Computed values

Calculations on B on Hf's site in monoclinic HfO2 (P21/c) (charge -1, B relaxed off the site, like an interstitial beside a vacancy) with DFT-PBEsol yield a d(B–Hf) for the nearest Hf atom among the neighbours of B and of its original site of 2.53 Å, a B–Hf stretching force constant for the nearest Hf among the neighbors of B and of its initial site of 7.5 eV/Å², a B–O distance (4th nearest O among the neighbors of B and of its original site) of 2.58 Å, a B–O stretching force constant for the 4th nearest O among the neighbors of B and of its initial site of -0.9 eV/Å², a B–O distance (5th nearest O among the neighbors of B and of its original site) of 3.10 Å and a B–O stretching force constant for the 5th nearest O among the neighbors of B and of its initial site of -0.9 eV/Å².